β-Si3N4(0001) with 6.0 NH2 and 6.0 NH per nm², band of the symmetric C-H stretch of CH3 bonded to N (mixed with the C-H stretch of CH2 bonded to C and N; one mode per cell) at the reacting site before the step N-Hf(NH2)(NEtMe)2* + NH3 → N-Hf(NH2)2(NEtMe)* + HNEtMe (earlier: Hf(NEtMe)4 binds at N-H and loses NEtMe as HNEtMe, then NH3 replaces the grafted group's NEtMe with NH2, releasing HNEtMe), 1.5 nm² cell / rev-vdW-DF2 (remark: not checked against measurements) / infrared intensity (per cell, field normal to the surface) 110 km/mol
bare Cu(111), O atom (bonded to C, and to Cu of the surface; accepting an H bond from O) of intact adsorbed 2,2,6,6-tetramethyl-3,5-heptanedione (enol), coverage 0.67 per nm² / r2SCAN ΔSCF on r2SCAN+rVV10 geometries (remark: its lab check passed, but had no case like this) / core-level O 1s binding energy (from the Fermi level, calibrated to one measured line) 531.35 eV